Calculated properties

Q: What does MACE-MPA-0 (machine-learned potential) give for CoPd$_2$Ni$_9$ in P4/mmm?
A: The elastic constant C44 is 125.7 GPa, the Poisson's ratio (Hill average) is 0.301, the longitudinal speed of sound in a polycrystal is 5.889 km/s, the transverse speed of sound in a polycrystal is 3.141 km/s and the elastic Debye temperature is 459.5 K.

Task: estimate the PET-OMAD-S+D3(BJ) (machine-learned potential) result for HgZn$_2$S$_2$Se in R3m.
Answer: elastic constant C44 16.59 GPa, Poisson's ratio (Hill average) 0.357, longitudinal speed of sound in a polycrystal 3.986 km/s, transverse speed of sound in a polycrystal 1.878 km/s and elastic Debye temperature 226.6 K

Task: estimate the PET-OMat-S (machine-learned potential) result for TaNb4Mo5 in P4/mmm.
Answer: elastic constant C44 39.57 GPa, Poisson's ratio (Hill average) 0.378, longitudinal speed of sound in a polycrystal 5.338 km/s, transverse speed of sound in a polycrystal 2.361 km/s and elastic Debye temperature 309.1 K

Task: estimate the MACE-MPA-0 (machine-learned potential) result for GdPdGe in P-62m.
Answer: elastic constant C44 38.86 GPa, Poisson's ratio (Hill average) 0.347, longitudinal speed of sound in a polycrystal 3.744 km/s, transverse speed of sound in a polycrystal 1.811 km/s and elastic Debye temperature 221.7 K

Q: What does BEEF-vdW give for Re$_3$Ir in Pm$\bar{3}$m?
A: The elastic constant C44 is 271.7 GPa, the Poisson's ratio (Hill average) is 0.263, the longitudinal speed of sound in a polycrystal is 5.498 km/s, the transverse speed of sound in a polycrystal is 3.117 km/s and the elastic Debye temperature is 420.3 K.

Q: What does GFN1-xTB (tight binding) give for InGa4AlN6 in P3?
A: The elastic constant C44 is 36.99 GPa, the Poisson's ratio (Hill average) is 0.292, the Vickers hardness (empirical estimate) is 6.940 GPa, the longitudinal speed of sound in a polycrystal is 5.489 km/s, the transverse speed of sound in a polycrystal is 2.973 km/s and the elastic Debye temperature is 415.5 K.

Q: What does PET-OMat-S (machine-learned potential) give for Y$_2$Cu$_3$Al in R$\bar{3}$m?
A: The elastic constant C44 is 26.10 GPa, the highest zone-centre vibration of the computed cell is 257.9 cm⁻¹, the Poisson's ratio (Hill average) is 0.305, the longitudinal speed of sound in a polycrystal is 4.438 km/s, the transverse speed of sound in a polycrystal is 2.351 km/s and the elastic Debye temperature is 299.8 K.

Task: estimate the MACE-MPA-0 (machine-learned potential) result for MnIr$_2$Al$_3$ in P4/mmm.
Answer: elastic constant C44 129.6 GPa, Poisson's ratio (Hill average) 0.238, longitudinal speed of sound in a polycrystal 5.270 km/s, transverse speed of sound in a polycrystal 3.091 km/s and elastic Debye temperature 430.9 K